Q: What does PBEsol give for the (110) face of zinc blende iron mononitride (film 16.2 angstroms in thickness) (remark: doubtful)?
A: The surface formation energy is 1.67 J/m2.

Task: estimate the optB88-vdW result for the (010) surface of W4Mo [Fmmm] (4.5 Å film) (remark: doubtful: it includes the strain energy of another functional's geometry).
Answer: surface formation energy 3.30 J/m2